Computed values

HSE06+D3 predicts that hcp Dy (remark: 4f moments left out) has a spin moment of Dy of 0.37 μB. When it is measured, the ordered moment is 9.5 μB (hexagonal, for Dy, neutron diffraction).